Calculated properties

gaseous RuCl(CO)4, name: tetracarbonylchlororuthenium by ωB97X-D3(BJ) → Ru-Cl distance 2.364 Å, shortest Ru-C distance (center to ligand) 1.900 Å, longest Ru-C distance (center to ligand) 1.970 Å, smallest C-Ru-C angle 93 degrees, largest C-Ru-C angle 166 degrees, smallest C-Ru-Cl angle 86 degrees
gaseous RuCl(OH)⁺, quartet, cation of: chloro(hydroxo)ruthenium by ωB97X-D3(BJ) → Ru-Cl distance 2.125 Å, Ru-O distance 1.783 Å, Cl-Ru-O angle 119 degrees
RuCl₂(CO)₃···Si₂H₆ precursor complex on the gas-phase silylation pathway to Ru(SiH₃)Cl(CO)₃ + SiH₃Cl, singlet spin state by ωB97X-D3(BJ) → Ru-Cl distance (bond that the reaction breaks) 2.38 Å, Ru-Cl Mayer bond order (bond that the reaction breaks) 0.84, Si-Si distance (bond that the reaction breaks) 2.32 Å, Si-Si Mayer bond order (bond that the reaction breaks) 0.94, Ru-Si distance (bond that the reaction forms) 2.84 Å, Ru-Si Mayer bond order (bond that the reaction forms) 0.25